Computed values

| Compound | Symmetry | System | Method | Remark | Result |
|---|---|---|---|---|---|
| Sc$_4$Y | I4/mmm | $\mathrm{V_{Sc}}^{0}$ (next to 12 Sc), 25-atom cell | HSE06 | - | density of states within about 0.4 eV of the Fermi level 1.405 states/eV per atom |
| N$_5$Ta$_4$V | P-6m2 | $\mathrm{v_{V}}^{0}$, 40-atom cell | PBEsol | - | density of states within about 0.4 eV of the Fermi level 0.264 states/eV per atom; spin polarisation near the Fermi level 17.04 %; net spin moment of the cell 1.48 μB; largest spin moment on one atom 0.398 μB |
| SrZn5 | P6/mmm | Ga substituting for Zn (6-fold site), 1 in 30 | r²SCAN+SOC | - | density of states within about 0.4 eV of the Fermi level 0.347 states/eV per atom |
| B$_2$Rh$_5$Sc$_2$V | P4/mbm | $\mathrm{Mo_{V}}$, 1 in 4 | PBEsol | - | density of states within about 0.4 eV of the Fermi level 0.612 states/eV per atom; spin polarisation near the Fermi level 25.12 %; net spin moment of the cell 3.607 μB; largest spin moment on one atom 1.110 μB |
| Sr2Au3Bi | Fmmm | neutral Sr vacancy (13-fold site), 36-atom cell | HSE06 | - | density of states within about 0.4 eV of the Fermi level 0.195 states/eV per atom |
| Pt$_2$Ti$_3$Zn | Pmma | - | r²SCAN+rVV10 | - | density of states within about 0.4 eV of the Fermi level 0.633 states/eV per atom; spin polarisation near the Fermi level 11.91 %; largest spin moment on one atom 0.665 μB |
| rock-salt SeY | - | $\mathrm{As_{Se}}$, 1 in 27 | vdW-DF3-opt2 | - | density of states within about 0.4 eV of the Fermi level 0.467 states/eV per atom |
| TaNb2W4Mo | Pmmm | - | MVS | - | density of states within about 0.4 eV of the Fermi level 0.530 states/eV per atom |
| AlCoCu$_6$ | Pmmm | $\mathrm{Fe_{Co}}$, 1 in 4 | BEEF-vdW | - | density of states within about 0.4 eV of the Fermi level 0.510 states/eV per atom; spin polarisation near the Fermi level -2.43 %; net spin moment of the cell 0.776 μB; largest spin moment on one atom 2.591 μB |
| Ni$_2$RuW | P4/mmm | $\mathrm{Pt_{Ru}}$, 1 in 8 | r2SCAN | - | density of states within about 0.4 eV of the Fermi level 0.765 states/eV per atom |
| Ti6NO | R-3 | - | PBEsol | - | density of states within about 0.4 eV of the Fermi level 0.731 states/eV per atom |
| Ag$_5$Cu | P4/mmm | - | HSEsol | - | density of states within about 0.4 eV of the Fermi level 0.232 states/eV per atom |
| Al$_4$Pd$_9$Pt | P1 | middle pair | PBEsol | - | density of states within about 0.4 eV of the Fermi level 0.377 states/eV per atom |
| Fe11Si5 | Pm-3m | Mo substituting for Fe (next to 3 Fe and 5 Si), 1 in 22 | HSEsol | - | density of states within about 0.4 eV of the Fermi level 0.345 states/eV per atom; spin polarisation near the Fermi level -36.16 %; net spin moment of the cell 51.16 μB; largest spin moment on one atom 2.978 μB |
| Ag$_2$Au$_5$Mg | C2/m | $\mathrm{V_{Mg}}^{0}$, 32-atom cell | r²SCAN+SOC | - | density of states within about 0.4 eV of the Fermi level 0.291 states/eV per atom |
| AsOY | Cm | $\mathrm{Cl_{O}}$, 1 in 10 | HSE06 | - | density of states within about 0.4 eV of the Fermi level 0.118 states/eV per atom |
| Pt2Cu | P3m1 | Pd substituting for Pt (site 1 of 4), 1 in 24 | r²SCAN+D3(BJ)-ATM | - | density of states within about 0.4 eV of the Fermi level 0.768 states/eV per atom |
| Ti2Sn | P63/mmc | Si substituting for Sn, 1 in 12 | PBEsol | - | density of states within about 0.4 eV of the Fermi level 0.905 states/eV per atom |
| BaGe$_{12}$Pt$_4$ | Im-3 | $\mathrm{Ag_{Pt}}$, 1 in 8 | rev-vdW-DF2 | - | density of states within about 0.4 eV of the Fermi level 0.486 states/eV per atom |
| Ca$_2$PPd$_2$Pt$_6$ | Cm | - | HSE12s | - | density of states within about 0.4 eV of the Fermi level 0.362 states/eV per atom |
| Ca3LaPd4 | P4/mmm | Ba substituting for La, 1 in 4 | PBEsol | doubtful | density of states within about 0.4 eV of the Fermi level 0.355 states/eV per atom |
| IrNiGe2Si2 | R-3m | As substituting for Ge, 1 in 8 | LDA | - | density of states within about 0.4 eV of the Fermi level 0.313 states/eV per atom |
| Nb4N5 | I4/m | - | r²SCAN+SOC | - | density of states within about 0.4 eV of the Fermi level 0.226 states/eV per atom |
| Nb$_8$Sc | I4/mmm | - | r²SCAN+D3(BJ)+SOC | - | density of states within about 0.4 eV of the Fermi level 1.306 states/eV per atom |
| RhZn$_7$ | Fm-3m | $\mathrm{C_{i}}^{0}$, 32-atom cell | optB86b-vdW | - | density of states within about 0.4 eV of the Fermi level 0.304 states/eV per atom |
| AuCa$_2$Pd | P4/mmm | $\mathrm{Cd_{Ca}}$, 1 in 16 | HSE03 | - | density of states within about 0.4 eV of the Fermi level 0.371 states/eV per atom |
| CuMoPt$_2$ | P4/mmm | $\mathrm{Nb_{Mo}}$, 1 in 8 | PBEsol | - | density of states within about 0.4 eV of the Fermi level 0.585 states/eV per atom |
| C$_2$HfS$_2$Sc$_3$ | P3m1 | $\mathrm{V_{C}}^{0}$ (next to 3 Hf and 3 Sc), 32-atom cell | r2SCAN | - | density of states within about 0.4 eV of the Fermi level 0.279 states/eV per atom |
| Au$_4$InSn$_3$Sr$_2$ | P-4m2 | - | HSE06 | - | density of states within about 0.4 eV of the Fermi level 0.344 states/eV per atom |
| Sn$_3$Ti$_5$ | P6$_3$/mcm | $\mathrm{Rh_{Ti}}$ (8-fold site), 1 in 20 | HSE06 | - | density of states within about 0.4 eV of the Fermi level 0.534 states/eV per atom |
| Bi$_2$FeHf$_3$Zr$_3$ | P31m | - | optB88-vdW | - | density of states within about 0.4 eV of the Fermi level 0.947 states/eV per atom |
| F$_6$NbPb | Fm-3m | vanadium replacing niobium, 1 in 4 | r2SCAN | - | density of states within about 0.4 eV of the Fermi level 0.227 states/eV per atom; spin polarisation near the Fermi level 99.61 %; net spin moment of the cell 4 μB; largest spin moment on one atom 1.538 μB |